Computed values

thermal ALD of W on W(110) from W(CH3)6, then NH3, then H2, doses: 10 Pa for 2 s then 100 Pa for 10 s then 100 Pa for 10 s, with 5 s purges by a mean-field microkinetic model on rev-vdW-DF2 (worse than guessing on published processes) (remark: this model missed its lab check; the model has no sink for the precursor's carbon, so any that stays limits growth; saturation is unsure, as dense layers rebuild the surface; no growth of W, with solid C favoured; that may be false, as this functional puts deposition too far uphill) -> net W atom uptake per ALD cycle at 100 °C 0.00 atoms/nm², net W atom uptake per ALD cycle at 200 °C 0.00 atoms/nm², net W atom uptake per ALD cycle at 300 °C 0.0055 atoms/nm², net W atom uptake per ALD cycle at 400 °C 0.018 atoms/nm²